First-principles data

DFT-r2SCAN run on Al3In3N4As2 [P3m1], +0.75% biaxial strain parallel to (0001) finished: average DOS within approximately ±0.4 eV of the Fermi level = 0.050 states/eV per atom, E(ε) − E(0) = 1.066 meV atom⁻¹, average in-plane stress (tensile positive) = 1.496 GPa
rVV10 run on AlGa2B3As6 [Amm2] finished: average DOS within approximately ±0.4 eV of the Fermi level = 0.075 states/eV per atom
DFT-PBE run on B7N6P [I-4m2] finished: average DOS within approximately ±0.4 eV of the Fermi level = 0.026 states/eV per atom
r2SCAN+D3(BJ) run on Tl8TeS3Se4 [P3m1], at the lattice parameters of In8TeS3Se4 finished: average DOS within approximately ±0.4 eV of the Fermi level = 0.065 states/eV per atom
DFT-PBE run on Zr2HfCo6Si6 [C2/m], +1% biaxial strain parallel to (100) finished: average DOS within approximately ±0.4 eV of the Fermi level = 0.622 states/eV per atom, E(ε) − E(0) = 2.789 meV atom⁻¹, average in-plane stress (tensile positive) = 3.141 GPa
DFT-PBE run on Al8CuRuMo2 [Pmm2], +1% biaxial strain parallel to (001) finished: average DOS within approximately ±0.4 eV of the Fermi level = 0.475 states/eV per atom
LAK run on ZrVPt2Si2 [Pmn21], spins ferromagnetic finished: average DOS within approximately ±0.4 eV of the Fermi level = 0.313 states/eV per atom, spin polarization P close to the Fermi level = 7.94 %, highest spin magnetic moment among all atomic sites = 1.647 μ_B
DFT-PBE run on PdMn [C2/m], pressure: 3 GPa finished: average DOS within approximately ±0.4 eV of the Fermi level = 0.733 states/eV per atom, highest spin magnetic moment among all atomic sites = 3.506 μ_B [measured: PdMn (CuAuI type, P4/mmm) at ambient pressure: ordered moment = 4.4 μB (for Mn, 298 K, neutron diffraction)]
PBE+D3(BJ) run on Sb [Cmce], pressure: 2 GPa finished: average DOS within approximately ±0.4 eV of the Fermi level = 0.339 states/eV per atom
LAK run on Ni9PtFeMn [P3m1] finished: average DOS within approximately ±0.4 eV of the Fermi level = 0.687 states/eV per atom, spin polarization P close to the Fermi level = -59.42 %, highest spin magnetic moment among all atomic sites = 3.743 μ_B
DFT-PBEsol run on NiCoTi2Si2 [Amm2], -1.5% biaxial strain parallel to (010) finished: average DOS within approximately ±0.4 eV of the Fermi level = 0.718 states/eV per atom, E(ε) − E(0) = 6.424 meV atom⁻¹, average in-plane stress (tensile positive) = -5.528 GPa
optB88-vdW run on Pt4S3Se5 [P3m1], [0001]–[1-100] shear strain: +4.5% finished: average DOS within approximately ±0.4 eV of the Fermi level = 0.181 states/eV per atom, E(ε) − E(0) = 2.728 meV atom⁻¹, τ = 0.852 GPa